## germanium monosulfide (space group R3m, no. 160), at a (0001) biaxial strain of -3%
DFT-PBE results
cell length a: 3.684 Å
c-axis length: 10.62 Å